Computed values

* gas-phase reaction Ti(SiCl3)(NMe2)3 → Ti(NMe2)3 + SiCl3: CCSD(T)//PBE0-D3(BJ) (remark: not checked against measurements) bond dissociation enthalpy, ΔH_298 306.4 kJ mol⁻¹
* amorphous multicomponent oxide with In, Ga and Zn cations in a mole ratio of 3:1:1, metal atom (of those within 4 Å) whose 1s level changes most at an O vacancy (charge +2): HSE06 ΔSCF on r²SCAN geometries (remark: not checked against measurements; a learned potential made the glass; without the cell's charged background, about 0.2 eV higher per unit of positive charge; some sites aren't minima in HSE06; some sites include a lasting rearrangement of the glass) In 3d XPS binding-energy shift from the element's average in the defect-free film (mean over 10 In-occupied sites) 0.46 eV, lower end of the range of In 3d binding-energy shifts ΔE<sub>b</sub> at 10 In sites (zero at the In mean of the film without defects) 0.10 eV, highest indium 3d binding-energy shift among the 10 sites occupied by indium, with that element's mean in the defect-free film taken as zero 0.88 eV, In 3d XPS binding-energy shift from the element's average in the defect-free film (mean over the 3 sites 4-fold coordinated by O) 0.72 eV, In 3d XPS binding-energy shift from the element's average in the defect-free film (mean over the 7 sites 5-fold coordinated by O) 0.35 eV
* bixbyite In<sub>2</sub>O<sub>3</sub>, F interstitial complexed with In-site Sn, charge 0, on the In site with 6 O at 2.18 Å, atom: F with 4 In at 2.20 to 2.52 Å and 6 O at 2.44 to 2.61 Å, part of the defect: r2SCAN ground-state q<sub>Bader</sub>(F) -0.81 e
* am-InGaZnO<sub>4</sub>, O atom (bonded to 2 Ga and 1 Zn; to 1 In, 1 Ga and 1 Zn without the defect; 3.59 Å from the defect) at an O vacancy (charge 0; the missing O was bonded to 1 In and 2 Ga; nearest metals Ga at 1.9 Å, In at 2.2 Å, Ga at 3.0 Å, In at 3.0 Å and Zn at 3.5 Å): r2SCAN (remark: not checked against measurements; a learned potential made the glass; includes a lasting rearrangement of the glass; with the core hole its sign may differ) initial-state oxygen 1s core-electron binding energy minus its mean value in the film without defects 0.16 eV, ΔE<sub>B</sub>(O 1s, initial state) with respect to the same site in the defect-free cell 0.31 eV
* tetragonal (P42/nmc) HfO2 with Y on 12.5% of the cation sites, Ce on 6.25% of the cation sites and compensating vacancies on 3.12% of the O sites, stress-free, one quasi-random Hf26Y4Ce2O62 cell: r²SCAN+rVV10 (remark: the tetragonal cell is distorted, and is tetragonal only on average) effective coordination number (ECN) of Y 7.3, average bond distance of Y to its bonded neighbors 2.308 Å, effective coordination number (ECN) of Hf 6.6, average bond distance of Hf to its bonded neighbors 2.135 Å, effective coordination number (ECN) of Ce 7.7, average bond distance of Ce to its bonded neighbors 2.319 Å
* the gas-phase dissociative ionization e⁻ + ZrCpBr3 → ZrBr3 + Cp⁺ + 2 e⁻: ωB97M-V//ωB97X-D3(BJ) (remark: not checked against measurements) E<sub>th</sub> (thermochemical, 0 K) 12.57 eV
* H in an interstitial site of the Σ3 (112)[1-10] symmetrical tilt boundary in CsCl-structured RhAl, 1 solute atom per 0.87 nm²: RPBE (remark: not checked against measurements) segregation energy at the most stable site, relative to an interstitial site in bulk RhAl (negative = favourable) -0.93 eV
* gaseous HfCl2(OMe), name: dichloro(methoxo)hafnium: ωB97M-V without VV10//ωB97X-D3(BJ) molecular dipole moment 3.15 D